Simulation summary

Within r2SCAN+rVV10, the (012) facet of Mg6Be24Se25S5 [Pm, No. 6] (remark: perhaps lowered by a distortion) is found to have a specific surface energy of 0.8 J m⁻².
Within r2SCAN, the (112) surface of WP [I41md] is found to have a specific surface energy of 1.7 J m⁻².
Within r2SCAN, the (100) facet of ErPtGa5 [P4/mmm, No. 123] is found to have a specific surface energy of 0.9 J m⁻².
The (331) facet of Ga4ON3 [P-43m, No. 215] was studied in r2SCAN, where its specific surface energy equals 0.8 J m⁻².